{"compound": "Pt2Mn3W3", "space_group": "P-6m2", "system": "-1.5% equibiaxial strain in (11-20)", "method": "PBEsol", "out-of-plane strain normal to (11-20) [%]": 1.555}
{"compound": "CrW4", "space_group": "R-3m", "system": "-2% equibiaxial strain in (11-20)", "method": "PBE", "out-of-plane strain normal to (11-20) [%]": 1.695}
{"compound": "Zn2CdS2Te", "space_group": "P3m1", "system": "-1% equibiaxial strain in (11-20)", "method": "PBEsol", "out-of-plane strain normal to (11-20) [%]": 1.033}
{"compound": "SnTa3S6", "space_group": "P63/mcm", "system": "+2% equibiaxial strain in (11-20)", "method": "PBEsol", "out-of-plane strain normal to (11-20) [%]": -0.777}
{"compound": "MoWN2", "space_group": "P-3m1", "system": "-2% equibiaxial strain in (11-20)", "method": "PBEsol", "out-of-plane strain normal to (11-20) [%]": 1.672}
{"compound": "1T-IrTe2", "system": "+0.75% equibiaxial strain in (11-20)", "method": "r2SCAN+D3(BJ)", "out-of-plane strain normal to (11-20) [%]": -0.599}
{"compound": "CdZnO2", "space_group": "R3m", "system": "+0.5% biaxial strain in the (11-20) plane", "method": "PBE", "out-of-plane strain normal to (11-20) [%]": -0.546}
{"compound": "Cd2SeTe", "space_group": "P3m1", "system": "-1% biaxial strain in the (11-20) plane", "method": "LDA", "out-of-plane strain normal to (11-20) [%]": 1.141}
{"compound": "NbTaC", "space_group": "P-3m1", "system": "-0.75% equibiaxial strain in (11-20)", "method": "PBE", "out-of-plane strain normal to (11-20) [%]": 0.568}
{"compound": "Bi3GaSc2", "space_group": "P-6m2", "system": "-0.75% equibiaxial strain in (11-20)", "method": "PBE", "out-of-plane strain normal to (11-20) [%]": 1.284}
{"compound": "Li2TaSbO6", "space_group": "R3", "system": "+2.4% biaxial strain in the (11-20) plane", "method": "PBEsol", "out-of-plane strain normal to (11-20) [%]": -1.351}
{"compound": "InGa2AlSb4", "space_group": "R3m", "system": "-1% biaxial strain in the (11-20) plane", "method": "PBE", "out-of-plane strain normal to (11-20) [%]": 0.663}
{"compound": "GaIn4P3Sb2", "space_group": "R3m", "system": "-4.5% equibiaxial strain in (11-20)", "method": "PBEsol", "out-of-plane strain normal to (11-20) [%]": 4.102}
{"compound": "Ir3Ru4Re", "space_group": "P3m1", "system": "-2% equibiaxial strain in (11-20)", "method": "PBEsol", "out-of-plane strain normal to (11-20) [%]": 1.499}
{"compound": "AlGaP2", "space_group": "P3m1", "system": "-2.4% equibiaxial strain in (11-20)", "method": "PBE", "out-of-plane strain normal to (11-20) [%]": 1.593}
{"compound": "wurtzite GaN", "space_group": "P63mc", "system": "+2.4% biaxial strain in the (11-20) plane", "method": "PBEsol", "out-of-plane strain normal to (11-20) [%]": -1.355}
{"compound": "Al3InP4", "space_group": "P3m1", "system": "+2% equibiaxial strain in (11-20)", "method": "PBE", "out-of-plane strain normal to (11-20) [%]": -1.202}
{"compound": "InTi2C MAX phase", "system": "+1.5% equibiaxial strain in (11-20)", "method": "PBEsol", "out-of-plane strain normal to (11-20) [%]": -0.609}
{"compound": "Al2GaIn2As5", "space_group": "R3m", "system": "-1% equibiaxial strain in (11-20)", "method": "PBEsol", "out-of-plane strain normal to (11-20) [%]": 0.699}
{"compound": "CuPt-ordered Ga2AsSb", "space_group": "R3m", "system": "+0.8% biaxial strain in the (11-20) plane", "method": "PBEsol", "out-of-plane strain normal to (11-20) [%]": -0.465}
{"compound": "NbTaCN", "space_group": "P-6", "system": "+1.5% equibiaxial strain in (11-20)", "method": "PBE", "out-of-plane strain normal to (11-20) [%]": -1.172}
{"compound": "Ti2CO", "space_group": "R-3m", "system": "+1% equibiaxial strain in (11-20)", "method": "PBEsol", "out-of-plane strain normal to (11-20) [%]": -0.617}
{"compound": "anti-La2O3-type Mg3Sb2", "system": "-1% equibiaxial strain in (11-20)", "method": "r²SCAN", "out-of-plane strain normal to (11-20) [%]": 0.788}
{"compound": "Cr2FeCoO6", "space_group": "R3", "system": "+1% biaxial strain in the (11-20) plane", "method": "PBEsol", "out-of-plane strain normal to (11-20) [%]": -0.996}